First-principles data

Compound, System, Theory, Remark, log₁₀ of the barrier-crossing rate (s⁻¹ per free site) from the gas phase at 25 °C and 1 Torr, log₁₀ of the barrier-crossing rate (s⁻¹ per free site) from the gas phase at 250 °C and 1 Torr, log₁₀ of the barrier-crossing rate (s⁻¹ per free site) from the gas phase at 600 °C and 1 Torr, log₁₀[k(25 °C)/s⁻¹] for reaction from the adsorbed complex, log₁₀[k(250 °C)/s⁻¹] for reaction from the adsorbed complex, log₁₀[k(600 °C)/s⁻¹] for reaction from the adsorbed complex
α-quartz SiO2(10-10) with 7.6 vicinal silanols per nm², "etch step (*O)3SiF + HCl(g) → (*O)2SiClF + *OH (HCl breaking the Si-O back bond), 1.31 nm² cell", transition-state theory on r2SCAN+rVV10, this method missed its lab check on barriers, -24.8, -13.3, -7.2, -23.1, -8.2, -0.2